rev-vdW-DF2 run on α-cristobalite SiO2(101) with 4.9 single silanols per nm², band of the Si-O stretch of OH bonded to Si (mixed with the motion of the slab's own bonds; the higher in wavenumber of 2 such; 2 modes per cell) at the reacting site after the step O-H* + HfCl4 → O-HfCl3* + HCl, 1.6 nm² cell (remark: such values missed their lab check in r2SCAN+rVV10; the product may have lower forms) finished: harmonic wavenumber (intensity-weighted mean) = 957 cm-1